Calculated properties

| compound | method | remark | result |
|---|---|---|---|
| single Ag adatom on bare rutile TiO2(110) | rev-vdW-DF2 | the same calculation in r2SCAN+rVV10 missed its lab check on barriers; the search for paths was incomplete; depends on the slab's thickness | hopping diffusion barrier along the second easiest direction 0.345 eV |
| a single Co adatom on two layers of pseudomorphic Ag on Mo(110) | RPBE | not checked against measurements; a lower site may have been missed; the added element's arrangement is assumed | hopping diffusion barrier along the second easiest direction 0.191 eV; exchange diffusion barrier with a surface atom 0.368 eV |
| isolated Co adatom on the bare GaAs(110) surface | HSE06//r2SCAN+rVV10 | the same calculation in r2SCAN+rVV10 missed its lab check on barriers; the adatom is metastable, as it's lower once it enters or rearranges the surface; it may sink or react before it hops; it lies within the top layers, so is no ordinary adatom; the saddle lies beneath the surface | hopping diffusion barrier along the second easiest direction 0.930 eV |